Si-site Zn near the a-SiO2/a-InGaZnO4 interface, 2.3 Å into the amorphous SiO2 from interface 1, at a site bonded to 4 O / TASK (remark: one site in one model; the same calculation in HSE06 missed its lab check) / trap energy E_T − E_V for the -1/-2 transition, with respect to the a-InGaZnO4 valence band: 1.74 eV